At the r2SCAN level, BaBiO(AsO4) (space group C2/m) (remark: elastically unstable) shows a C44 of -35.0 GPa, a C55 of 37.0 GPa, a C66 of 34.8 GPa, a C15 of -4.2 GPa, a C25 of 12.7 GPa and a C35 of -15.5 GPa.
At the r2SCAN+U level, MnTaO4 (space group P-1) shows a C44 of 86.2 GPa, a C55 of 85.4 GPa, a C66 of 104 GPa, a C14 of -7.1 GPa, a C15 of -37.0 GPa and a C16 of -32.1 GPa.
At the r2SCAN level, hexagonal RbSc(SeO3)2 (space group P63mc) shows a C11 of 142 GPa, a C12 of 46.9 GPa, a C13 of 18.4 GPa, a C33 of 26.4 GPa and a C44 of 13.4 GPa.
According to r2SCAN+U+rVV10, monoclinic Tl2CoBr4 (space group P21/m) has a C44 of 6.2 GPa, a C55 of 9.1 GPa, a C66 of 1.4 GPa, a C15 of -5.9 GPa, a C25 of 0.7 GPa and a C35 of 4.8 GPa.
At the r2SCAN level, monoclinic La2CoCu2 (space group C2/m) shows a C44 of 12.9 GPa, a C55 of 24.4 GPa, a C66 of 13.4 GPa, a C15 of 1.3 GPa, a C25 of 5.1 GPa and a C35 of 6.5 GPa.
At the r2SCAN level, La8Nb7O22 (space group Ccc2) shows a C11 of 344 GPa, a C12 of 76.8 GPa, a C13 of 97.7 GPa, a C22 of 327 GPa, a C23 of 123 GPa and a C33 of 335 GPa.
According to r2SCAN, tetragonal Ba2Mg3In4Ga (space group P-4m2) has a C11 of 60.5 GPa, a C12 of 17.2 GPa, a C13 of 29.4 GPa, a C33 of 61.2 GPa, a C44 of 22.4 GPa and a C66 of 23.7 GPa.
At the r2SCAN level, tetragonal Zr4Al (space group I4/m) shows a C16 of -4.7 GPa.
According to r2SCAN, triclinic CuV2O6 (space group P-1) has a C44 of 32.3 GPa, a C55 of 50.5 GPa, a C66 of 26.8 GPa, a C14 of 38.8 GPa, a C15 of -18.3 GPa and a C16 of 3.3 GPa.
At the r2SCAN level, orthorhombic Y3MgIr2PtZn2 (space group Amm2) shows a C44 of 35.5 GPa, a C55 of 50.0 GPa and a C66 of 50.6 GPa.
According to r2SCAN, orthorhombic Fe3Zn (space group Cmmm) has a C11 of 199 GPa, a C12 of 143 GPa, a C13 of 117 GPa, a C22 of 300 GPa, a C23 of 45.9 GPa and a C33 of 280 GPa.
At the r2SCAN level, orthorhombic HfPd6Al5 (space group Immm) shows a C44 of 67.4 GPa, a C55 of 29.5 GPa and a C66 of 83.6 GPa.